Simulation summary

| Compound | Case | Method | Remark | Δ_rE for separately adsorbed species [eV] |
|---|---|---|---|---|
| reaction cymene* + O* → cyclo[C(C(CH3)2)CHCHC(CH3)CHCH]* + OH* on Ru(0001) | cymene: p-cymene | RPBE//rev-vdW-DF2 | not checked against measurements | 0.28 |